At the DFT (PBEsol) level, the (110) face of CoPdNi (space group I4mm, tetragonal) (9.2 Å film) shows an average distance from each atom to its closest neighbor of 2.418 Å, a film thickness measured between the outermost atomic centers of 7.565 Å and a shortest nearest-neighbor distance of 2.317 Å.

According to DFT (PBE), HfSnGe2O8 (space group C222) has an enthalpy of formation of -2.01 eV per atom.

At the DFT (PBEsol) level, Ga3Al2P3As2 (space group Cm) shows a computed largest gap near E$_F$ of 1.342 eV and a computed HOMO-LUMO energy gap ΔE$_{HL}$ of 1.342 eV.

At the r2SCAN meta-GGA level, the point defect $\mathrm{H_{i}}^{0}$ in WMo$_2$C$_3$ (space group P$\bar{6}$m2, hexagonal) (24-atom cell, from the pure elements) shows an E$_{form}$ of 0.56 eV.

According to DFT-LDA, an isolated sheet of TiSnS$_3$Se (space group Pm, monoclinic) (1 layer) (remark: doubtful: it includes the strain energy of another functional's geometry) has an enthalpy of formation of -0.80 eV per atom.

At the DFT-LDA level, the (11$\bar{2}$0) face of In$_2$GaAl$_2$As$_5$ (space group R3m, rhombohedral) (8.3 Å film) (remark: doubtful: it includes the strain energy of another functional's geometry) shows a specific surface energy of 0.73 J/m².

At the MACE-MPA-0 (machine-learned potential) level, a neutral Sn-on-Ge antisite (6-fold site) in SnGe2N4 (space group Imma) (28-atom cell, from the pure elements) shows an E$_{form}$ of 0.48 eV.

According to DFT (PBEsol), the point defect $\mathrm{v_{O}}^{0}$ in α-PbO2-type titanium dioxide (24-atom cell, O-rich) has an E$_{form}$ of 5.44 eV.

At the DFT (PBEsol) level, Ge5Si2C (space group P3m1) shows an electronic density of states near the Fermi level (within about 0.4 eV) of 0.110 states/eV per atom.

According to DFT (PBEsol), an isolated sheet of tantalum disulfide (TaS$_2$) (remark: doubtful) has an electronic density of states near the Fermi level (within about 0.4 eV) of 0.606 states/eV per atom.

According to DFT-LDA, the (11-20) surface of SnGeSeTe (space group R3m) (6.3 Å film) has an electron affinity χ of 4.36 eV.

According to DFT (PBEsol), hafnium diselenide (HfSe$_2$) (space group P$\bar{3}$m1, trigonal) (under -0.75% of biaxial strain in the (0001) plane) has a computed HOMO-LUMO energy gap ΔE$_{HL}$ of 0.165 eV.

At the PW91 level, a neutral Si vacancy (site 4 of 7) in Ge5Si7 (space group P3m1) (48-atom cell, Si-rich) (remark: doubtful: it includes the strain energy of another functional's geometry) shows an E$_{form}$ of 2.96 eV.

According to MACE-MPA-0 (machine-learned potential), a neutral Br vacancy (site 2 of 4) in HfZrBr8 (space group P2) (30-atom cell, from the pure elements) (remark: doubtful: it includes the strain energy of another functional's geometry) has an E$_{form}$ of 2.35 eV.

At the WC level, the (110) face of half-Heusler TaFeSb (space group F$\bar{4}$3m, cubic) (10.5 Å film) (remark: doubtful) shows an E$_{vac}$ − E$_F$ of 4.03 eV.

At the PET-OMat-S (machine-learned potential) level, Sc4Al3N7 (space group R-3m) shows a c$_{44}$ of 136.5 GPa and a Voigt-Reuss-Hill Poisson ratio ν$_{VRH}$ of 0.226.

According to DFT (PBEsol), the point defect $\mathrm{C_{Si}}^{0}$ (site 4 of 4) in SnSi$_4$C$_5$ (space group R3m, rhombohedral) (30-atom cell) has a computed largest gap near E$_F$ of 0.248 eV and a computed HOMO-LUMO energy gap ΔE$_{HL}$ of 0.248 eV.

According to PBE+D3(BJ), an isolated sheet of Ta$_4$MoS$_{10}$ (space group Cm, monoclinic) (1 layer) has an electronic density of states near the Fermi level (within about 0.2 eV) of 0.498 states/eV per atom.

At the DFT (PBEsol) level, silicon clathrate VIII shows a computed largest gap near E$_F$ of 1.257 eV and a computed HOMO-LUMO energy gap ΔE$_{HL}$ of 1.257 eV. As measured, Si (crystalline, Fd-3m) has a band gap of 1.1 eV.

According to DFT (PBEsol), the (110) face of AgCuAl$_2$ (space group P4mm, tetragonal) (4.0 Å film) has an E$_{vac}$ − E$_F$ of 4.40 eV.

According to DFT (PBE), HfSnSi$_2$O$_8$ (space group I$\bar{4}$m2, tetragonal) has a hole effective mass m$_h$* harmonically averaged over directions of 2.283 m_0.

At the DFT (PBEsol) level, the (010) face of WMoSi$_4$ (space group Cmmm, orthorhombic) (11.8 Å film) (remark: doubtful: it includes the strain energy of another functional's geometry) shows a specific surface energy of 2.79 J/m².

At the PET-MAD-S 1.6 (machine-learned potential) level, HfTiN$_2$ (space group C2/m, monoclinic) shows a G$_{VRH}$ of 141.3 GPa, a Hill-averaged Young's modulus of 351.9 GPa, a Voigt-Reuss-Hill Poisson ratio ν$_{VRH}$ of 0.245, an isotropic aggregate V$_P$ of 6.505 km/s, a transverse wave speed c$_T$ in a polycrystalline solid of 3.781 km/s and a Debye characteristic temperature from elastic data of 567.1 K.

According to r2SCAN meta-GGA, aluminum nitride (AlN) (space group F$\bar{4}$3m, cubic) (remark: doubtful: it includes the strain energy of another functional's geometry) has an enthalpy of formation of -1.67 eV per atom. Measurements on AlN (wurtzite, P63mc) find a formation enthalpy of -318.4 kJ/mol, or -1.65 eV/atom (300 K).

At the RPBE level, the (110) face of chalcopyrite copper gallium diselenide (space group I$\bar{4}$2d, tetragonal) (6.0 Å film) (remark: doubtful: it includes the strain energy of another functional's geometry) shows a specific surface energy of 0.23 J/m².

According to DFT (PBE), Sn$_6$Ge$_3$Si$_5$ (space group Cm, monoclinic) has an electronic density of states near the Fermi level (within about 0.4 eV) of 0.111 states/eV per atom.

According to MACE-MPA-0 (machine-learned potential), the point defect $\mathrm{H_{i}}^{0}$ in Sc$_2$Ni$_2$SnTe (space group R3m, rhombohedral) (24-atom cell, from the pure elements) has an E$_{form}$ of 0.13 eV.

According to vdW-DF-C09, HfGeZrTiO$_8$ (space group Pm, monoclinic) has a hole effective mass m$_h$* harmonically averaged over directions of 1.778 m_0.

At the DFT (PBE) level, Mg$_4$STe$_3$ (space group P3m1, trigonal) shows a lattice parameter along the a axis of 4.469 Å and a cell parameter along the c axis of 14.51 Å.

According to r2SCAN meta-GGA, LuRh$_3$B$_2$ (space group P6/mmm, hexagonal) has a computed electronic band gap of 0.00 eV.

According to DFT (PBEsol), a neutral Ga-on-Au antisite in AuInGa (space group F-43m) (24-atom cell, from the pure elements) has an E$_{form}$ of 0.80 eV.

According to PET-OMAD-S (machine-learned potential), the point defect $\mathrm{v_{S}}^{0}$ (site 3 of 3) in Zn$_5$S$_3$Se$_2$ (space group Cm, monoclinic) (30-atom cell, from the pure elements) has an E$_{form}$ of 3.66 eV.